{"formula": "Rb2KNa3F6", "sg": "C2, no. 5", "xc": "HSE06 hybrid DFT", "remark": "doubtful", "orientationally averaged effective hole mass (harmonic average) [m₀]": 3.942}
{"formula": "LaYCu2Se4", "sg": "P-3m1", "xc": "r2SCAN meta-GGA", "orientationally averaged effective hole mass (harmonic average) [m₀]": 0.634}
{"formula": "Na5InO4", "sg": "C2/m, no. 12", "xc": "GAM", "remark": "doubtful", "orientationally averaged effective hole mass (harmonic average) [m₀]": 2.144}
{"formula": "NaRa2O6I", "sg": "Fm-3m, no. 225", "xc": "DFT-LDA", "remark": "doubtful", "orientationally averaged effective hole mass (harmonic average) [m₀]": 2.383}
{"formula": "MgZn5S5Se", "sg": "Cm", "xc": "MVS", "orientationally averaged effective hole mass (harmonic average) [m₀]": 0.509}
{"formula": "In5Al2P7", "sg": "R3m, no. 160", "xc": "DFT (PBEsol)", "orientationally averaged effective hole mass (harmonic average) [m₀]": 0.203, "Hill-averaged shear modulus G_H [GPa]": 35.21, "E_VRH [GPa]": 90.78, "C11 [GPa]": 125.5, "C12 [GPa]": 48.20}
{"formula": "MgLaCuP2", "sg": "P3m1, no. 156", "xc": "r2SCAN meta-GGA", "orientationally averaged effective hole mass (harmonic average) [m₀]": 0.421}
{"formula": "antimony selenide iodide (SbSeI)", "sg": "P6_3mc, no. 186", "xc": "DFT-LDA", "orientationally averaged effective hole mass (harmonic average) [m₀]": 0.655}